First-principles data

Calculations on the V-Pd-Au compound VPdAu [C2/c] with r2SCAN yield a ⟨V_Bader⟩(V) of 10.8 Å³, a ⟨V_Bader⟩(Pd) of 16.8 Å³ and a ⟨V_Bader⟩(Au) of 19.1 Å³.